Simulation summary

When the removal of one surface atom as CuBr(g) on Br-covered Cu(110) at a coverage of 8.4 Br atoms/nm², starting from the clean surface (cell area 0.72 nm²) is calculated with rev-vdW-DF2//r²SCAN+rVV10 (remark: not checked against measurements; an upper bound), the removal energy (at the easiest site found, with any ligands taken from the surface) is 2.94 eV. We ran one-shot HSE06 on r²SCAN+rVV10 orbitals and geometries on a free-standing (-111) film of 5 cation layers cut from monoclinic (P21/c) ZrO2 (in-plane lattice relaxed, with areas as cut, bare) (remark: not checked against measurements) and found that its surface energy (mean of both faces) is 1.01 J/m2 and its energy relative to the bulk monoclinic (P21/c) phase is 279.7 meV per cation. When the second intermediate for Si-N bond breaking in Si3N4 wet etching by aqueous HF (cluster model Si(NHSiH3)2(NH2)-NHSiH3) (3 further explicit waters, etchant at 1 mol/L, associative path; at this point: adduct) is calculated with ωB97M-V/SMD//B3LYP-D4, the Si-N Wiberg bond order (bond to the leaving group) is 0.40, the intrinsic atomic orbital charge on the central Si is 1.75 e, the intrinsic atomic orbital charge on the leaving N is -0.95 e and the Si-F Wiberg bond order (new bond) is 0.45. We ran r²SCAN+rVV10 on a free-standing (110) slab of monoclinic (P21/c) HfO2 with 16 cation layers (no adsorbates) (remark: not checked against measurements) and found that its mean bond length in cation layer 7 (counted from the surface, mean of both faces) is 2.125 Å and its mean bond length in cation layer 8 (counted from the surface, mean of both faces) is 2.125 Å.